First-principles data

| crystal | space group | system | functional | computed band gap [eV] | experimental value |
|---|---|---|---|---|---|
| CdNi₂AgSc₄ | #166 | lattice fixed to that of Sc₄AgNi₂Zn | HSE | 0.00 | - |
| MgO | R3m | - | vdW-DF | 3.54 | MgO (Fm-3m): band gap 7.6 eV |
| ScCs₂I₅ | #123 | uniaxially strained by +0.75% along [001] | DSH | 4.65 | - |
| ZnCdMgSe₃ | #186 | pressurized to 6 GPa | GGA-PBEsol | 1.22 | - |